ordered Hf₀.₅Zr₀.₅O₂ (space group Pc, #7), gallium-vacancy pair (Ga_{Hf}–V_{O}), polar orthorhombic phase, Hf and Zr in alternate (001) planes, charge +2, spin 1/2, on the O site with 2 Hf and 1 Zr at a mean 2.11 Å, about C1 symmetry, nucleus: Zr with 7 O at 2.02 to 2.32 Å, 2.32 Å from the atom with the most spin; HSE (remark: the isotropic part is numerically unsure by about 3 MHz; the isotropic part lacks core polarization); isotropic ⁹¹Zr hyperfine coupling a: 9.44 MHz
Nb₄N₃ (space group I4/mmm, #139), rhenium diffusion by exchange with a vacancy, on Nb's site, paired with a vacancy of Nb; RPBE on r2SCAN geometries (remark: not checked against measurements); solute-vacancy binding energy (positive if they attract): 0.16 eV
gaseous GeH3Ph, name: phenylgermane; binary-encounter-Bethe (BEB) theory on G0W0 levels//ωB97X-D3(BJ) (remark: not checked against measurements); total electron-impact ionization cross section at 70 eV: 18.7 Å²; total electron-impact ionization cross section at 100 eV: 17.9 Å²; total electron-impact ionization cross section at 200 eV: 13.8 Å²; total electron-impact ionization cross section at 500 eV: 7.92 Å²; total electron-impact ionization cross section at 1000 eV: 4.76 Å²
the gas-phase protolysis Ta(CH3O)4(OH) + H2O → Ta(CH3O)3(OH)2 + CH3OH; transition-state theory with Eckart tunneling on ωB97M-V//ωB97X-D3(BJ) (remark: this method missed its lab check on rates; overstated, as the saddle lies below the reactants); log10 of the rate constant in cm³ molecule⁻¹ s⁻¹ (100 °C, high-pressure limit): -12.3; log10 of the rate constant in cm³ molecule⁻¹ s⁻¹ (200 °C, high-pressure limit): -12.6; log10 of the rate constant in cm³ molecule⁻¹ s⁻¹ (300 °C, high-pressure limit): -12.8; log10 of the rate constant in cm³ molecule⁻¹ s⁻¹ (400 °C, high-pressure limit): -12.8
tetragonal rutile tin(IV) oxide, niobium-zinc pair (Nb_{Sn}–Zn_{Sn}), charge 0, spin 1/2, about Cs symmetry, nucleus: Nb with 6 O at 1.84 to 2.10 Å, part of the defect, 4.91 Å from the atom with the most spin; r2SCAN on HSE06 geometries (remark: transition-metal guests' couplings missed their lab check; in a test radical the isotropic part was over 25% off the all-electron value); isotropic ⁹³Nb hyperfine coupling a: -0.24 MHz; axial ⁹³Nb hyperfine coupling b (A∥ = a + 2b): 0.13 MHz
amorphous oxide of In and Zn in the atomic ratio 1:3, O atom (bonded to 1 In and 3 Zn; 2.52 Å from the defect) at interstitial H (charge -1; as a hydroxyl; nearest metals Zn at 2.3 Å, Zn at 2.4 Å, Zn at 2.5 Å, Zn at 2.5 Å and Zn at 2.5 Å); r²SCAN (remark: such values missed their lab check; a learned potential made the glass; it may ionize in a larger cell; metals trap two of the electrons, and in HSE06 such forms are almost never as stable as charge +1); quadrupole coupling C_Q of ¹⁷O: 1.75 MHz; field-gradient asymmetry η: 0.77
monoclinic hafnium(IV) oxide, carbon-tin pair (C_{O}–Sn_{Hf}), on the O site with 3 Hf neighbours at a mean 2.08 Å, net spin 1 μB at charge +1 and 2 μB at charge 0; HSE (remark: one charge is never the lowest (negative U); the spin is unsure; one vibration describes it poorly; from an extrapolated curve; such barriers missed their lab check, and real ones can be far lower); classical capture barrier from the configuration-coordinate curves (electron capture at charge +1): 0.44 eV; Marcus capture barrier (electron capture at charge +1): 0.04 eV
the gas-phase ligand exchange TaH(CH3)3Cl + SiH4 → TaH2(CH3)3 + SiH3Cl; ωB97X-D3(BJ); Ta-H distance (new bond in the first product): 1.77 Å; Ta-H Mayer bond order (new bond in the first product): 0.97; Hirshfeld charge on the Ta in the first product: 0.64 e; Si-Cl distance (new bond in the second product): 2.05 Å; Si-Cl Mayer bond order (new bond in the second product): 1.13; Hirshfeld charge on the Si in the second product: 0.34 e